DFT results

* β-Si3N4 in P6_3/m, Sn interstitial, ground-state configuration along the migration path: HSE06 hybrid DFT (remark: not checked against measurements) lowest principal value of the elastic dipole (positive if it expands the crystal) (charge +2, Fermi level at the valence band top) -1.6 eV, middle principal value of the elastic dipole (positive if it expands the crystal) (charge +2, Fermi level at the valence band top) 17.3 eV, highest principal value of the elastic dipole (positive if it expands the crystal) (charge +2, Fermi level at the valence band top) 17.3 eV
* 4H-SiC, Cu interstitial, energetically preferred configuration in each charge state: r2SCAN meta-GGA (remark: not checked against measurements) lowest principal value of the elastic dipole (positive if it expands the crystal) (charge +1, Fermi level at the valence band top) 11.5 eV, middle principal value of the elastic dipole (positive if it expands the crystal) (charge +1, Fermi level at the valence band top) 16.1 eV, highest principal value of the elastic dipole (positive if it expands the crystal) (charge +1, Fermi level at the valence band top) 16.1 eV
* InGaZnO4 in P2/m, Hf on In's site next to interstitial O, with its cations ordered, in its lowest form at each charge: HSE06 hybrid DFT (remark: not checked against measurements) lowest principal value of the elastic dipole (positive if it expands the crystal) (charge -1, Fermi level at the valence band top) -1.3 eV, middle principal value of the elastic dipole (positive if it expands the crystal) (charge -1, Fermi level at the valence band top) 4.8 eV, highest principal value of the elastic dipole (positive if it expands the crystal) (charge -1, Fermi level at the valence band top) 11.5 eV
* sapphire (Al2O3), As interstitial, ground-state configuration along the migration path: DFT (PBEsol) (remark: not checked against measurements) lowest principal value of the elastic dipole (positive if it expands the crystal) (charge -1, Fermi level at the valence band top) 19.7 eV, middle principal value of the elastic dipole (positive if it expands the crystal) (charge -1, Fermi level at the valence band top) 47.6 eV, highest principal value of the elastic dipole (positive if it expands the crystal) (charge -1, Fermi level at the valence band top) 55.7 eV
* wurtzite GaN in P63mc, P on N's site next to interstitial N, in its lowest form at each charge: DD-r2SCAN (remark: not checked against measurements) lowest principal value of the elastic dipole (positive if it expands the crystal) (charge +1, Fermi level at the valence band top) 11.2 eV, middle principal value of the elastic dipole (positive if it expands the crystal) (charge +1, Fermi level at the valence band top) 21.6 eV, highest principal value of the elastic dipole (positive if it expands the crystal) (charge +1, Fermi level at the valence band top) 37.6 eV
* monoclinic HfO2 in P21/c, W on Hf's site next to interstitial H, in its lowest form at each charge: HSE06 hybrid DFT (remark: the supercell may bias an open shell's anisotropy; not checked against measurements) lowest principal value of the elastic dipole (positive if it expands the crystal) (charge 0) -6.1 eV, middle principal value of the elastic dipole (positive if it expands the crystal) (charge 0) -2.7 eV, highest principal value of the elastic dipole (positive if it expands the crystal) (charge 0) -0.4 eV
* monoclinic ZrO2, zirconium–oxygen divacancy, energetically preferred configuration in each charge state: r2SCAN meta-GGA (remark: not checked against measurements) lowest principal value of the elastic dipole (positive if it expands the crystal) (charge -2, Fermi level at the valence band top) 0.1 eV, middle principal value of the elastic dipole (positive if it expands the crystal) (charge -2, Fermi level at the valence band top) 3.0 eV, highest principal value of the elastic dipole (positive if it expands the crystal) (charge -2, Fermi level at the valence band top) 9.7 eV
* monoclinic HfZrO4 in Pc, F interstitial, ordered phase of the alloy, lowest-energy point on the hopping path: DFT (PBEsol) (remark: a rival form or path lies close; not checked against measurements) lowest principal value of the elastic dipole (positive if it expands the crystal) (charge -1, Fermi level at the valence band top) 1.9 eV, middle principal value of the elastic dipole (positive if it expands the crystal) (charge -1, Fermi level at the valence band top) 6.6 eV, highest principal value of the elastic dipole (positive if it expands the crystal) (charge -1, Fermi level at the valence band top) 14.1 eV
* MgO in Fm-3m, Ag on Mg's site, in its lowest form at each charge: DD-r2SCAN (remark: the supercell may bias an open shell's anisotropy; not checked against measurements) lowest principal value of the elastic dipole (positive if it expands the crystal) (charge 0) 5.9 eV, middle principal value of the elastic dipole (positive if it expands the crystal) (charge 0) 5.9 eV, highest principal value of the elastic dipole (positive if it expands the crystal) (charge 0) 13.7 eV
* BN in F-43m, O on N's site next to a vacancy of B, in its lowest form at each charge: r2SCAN meta-GGA (remark: not checked against measurements) lowest principal value of the elastic dipole (positive if it expands the crystal) (charge 0) -0.9 eV, middle principal value of the elastic dipole (positive if it expands the crystal) (charge 0) -0.9 eV, highest principal value of the elastic dipole (positive if it expands the crystal) (charge 0) 6.6 eV
* α-quartz SiO2, missing Si atom paired with a F-on-O substitution, energetically preferred configuration in each charge state: DD-r2SCAN (remark: not checked against measurements) lowest principal value of the elastic dipole (positive if it expands the crystal) (charge +1, Fermi level at the valence band top) -12.3 eV, middle principal value of the elastic dipole (positive if it expands the crystal) (charge +1, Fermi level at the valence band top) 1.8 eV, highest principal value of the elastic dipole (positive if it expands the crystal) (charge +1, Fermi level at the valence band top) 5.9 eV
* C-type Y2O3, H interstitial paired with a F-on-O substitution, energetically preferred configuration in each charge state: r2SCAN meta-GGA (remark: not checked against measurements) lowest principal value of the elastic dipole (positive if it expands the crystal) (charge 0) 2.6 eV, middle principal value of the elastic dipole (positive if it expands the crystal) (charge 0) 3.4 eV, highest principal value of the elastic dipole (positive if it expands the crystal) (charge 0) 4.6 eV
* C in Fd-3m, interstitial Ge, in the lowest form on its migration path: DFT (PBEsol) (remark: a rival form or path lies close; the same calculation in r2SCAN missed its lab check) lowest principal value of the elastic dipole (positive if it expands the crystal) (charge +2, Fermi level at the valence band top) 40.0 eV, middle principal value of the elastic dipole (positive if it expands the crystal) (charge +2, Fermi level at the valence band top) 52.1 eV, highest principal value of the elastic dipole (positive if it expands the crystal) (charge +2, Fermi level at the valence band top) 83.9 eV
* alpha-MoSi2 in I4/mmm, Ga on Si's site: DFT (PBEsol) (remark: not checked against measurements) lowest principal value of the elastic dipole (positive if it expands the crystal) 1.1 eV, middle principal value of the elastic dipole (positive if it expands the crystal) 1.1 eV, highest principal value of the elastic dipole (positive if it expands the crystal) 7.3 eV
* diamond cubic Si, Sn interstitial, ground-state configuration along the migration path: r2SCAN meta-GGA (remark: this method missed its lab check) lowest principal value of the elastic dipole (positive if it expands the crystal) (charge +2, Fermi level at the valence band top) 12.6 eV, middle principal value of the elastic dipole (positive if it expands the crystal) (charge +2, Fermi level at the valence band top) 14.8 eV, highest principal value of the elastic dipole (positive if it expands the crystal) (charge +2, Fermi level at the valence band top) 15.2 eV
* beta-Ga2O3 in C2/m, Fe interstitial, ground-state configuration along the migration path: DFT (PBEsol) (remark: a rival form or path lies close; the supercell may bias an open shell's anisotropy; not checked against measurements) lowest principal value of the elastic dipole (positive if it expands the crystal) (charge +3, Fermi level at the valence band top) 13.3 eV, middle principal value of the elastic dipole (positive if it expands the crystal) (charge +3, Fermi level at the valence band top) 15.5 eV, highest principal value of the elastic dipole (positive if it expands the crystal) (charge +3, Fermi level at the valence band top) 22.8 eV